| crystal | case | functional | remark | result |
|---|---|---|---|---|
| gaseous LaF | name: lanthanum monofluoride | PBE0-D3(BJ)//ωB97X-D3(BJ) | not checked against measurements | EA (vertical) 0.77 eV; adiabatic electron affinity EA_ad 0.74 eV; vertical detachment energy of the anion 0.84 eV |
| cyclo[CH2CHCHCHCHCH]* → C6H6* + H* on Ru(10-15) | - | rev-vdW-DF2 | - | breaking C-H bond distance at the TS 1.42 Å; ν_imag of the transition state (magnitude, slab frozen) 601 cm⁻¹; q_ads(TS), net Bader charge -0.33 e; ZPE(TS) − ZPE(reactant state) -0.14 eV |
| amorphous indium gallium zinc oxide with an atomic ratio of In:Ga:Zn = 2:3:1 | Ga atom (bonded to 5 O; 3.80 Å from the defect) at interstitial H (charge -1; as H on metal; nearest metals Zn at 1.6 Å, Ga at 2.6 Å, Ga at 2.7 Å, Ga at 3.1 Å and Ga at 3.1 Å) | HSE06 on r²SCAN geometries | such values missed their lab check; a learned potential made the glass; usually not the lowest form at this charge | ⁷¹Ga quadrupole coupling constant (C_Q) -20.9 MHz |
| gas-phase bond cleavage in TeH(CF3)⁻ yielding Te(CF3) + H⁻ | - | ωB97M-V//ωB97X-D3(BJ) | not checked against measurements | energy of dissociation at 0 K 2.60 eV |